DFT results

HCOO adsorbed on the Ru(0001) surface precovered with 5.9 × 10^14 O atoms/cm², surface cell area 1.02 nm²
functional: rev-vdW-DF2
nearest surface Ru distance from adsorbate O: 2.10 Å
d_O–C of the adsorbed species: 1.27 Å
d_C–H of the adsorbed species: 1.10 Å